We ran vdW-DF-cx on TlOH in P-3m1 and found that its density is 7.14 g/cc. As measured, TlOH (phase not stated) has a density of 7.44 g/cm³ (298 K).
We ran r2SCAN+D4 on tetradymite-type Bi2Te2Se in R-3m and found that its density is 7.48 g/cc and its energy relative to competing phases is -12 meV per atom. In the lab, Bi2Te2Se (R-3m) shows a density of 7.5 g/cm³ (kawazulite).